{"formula": "amorphous InGaZnO4 (cooled at 270 K/ps)", "case": "Ga atom (bonded to 4 O; 3.85 Å from the defect) at interstitial H (charge +1; as a hydroxyl; nearest metals Zn at 2.3 Å, In at 2.5 Å, Zn at 2.8 Å, In at 2.9 Å and Zn at 3.1 Å)", "xc": "r2SCAN meta-GGA", "remark": "not checked against measurements; a learned potential made the glass; without the cell's charged background, about 0.2 eV higher per unit of positive charge; with the core hole its sign may differ", "Ga 1s binding energy shift in the initial-state approximation, relative to the Ga mean in the pristine film [eV]": -0.14, "change in the atom's initial-state Ga 1s binding energy on introducing the defect [eV]": 0.07}